[rev-vdW-DF2] bare Al(111), ordered monolayer of the sulfonic acid C4H10O3S (R-SO3H → RSO3* + ½ H2, R = butyl), 4.84 molecules per nm², 1 per cell (remark: not checked against measurements): Φ_bare = 4.30 eV
[r²SCAN+rVV10 on rev-vdW-DF2 geometries] adsorbate-free RuAl(110), ordered monolayer of the carboxylic acid C8H8O2 (R-COOH → RCOO* + ½ H2, R = benzyl), 3.19 molecules per nm², 2 per cell (remark: not checked against measurements; r2SCAN+rVV10's magnetism here may be an artefact): Φ_bare = 4.81 eV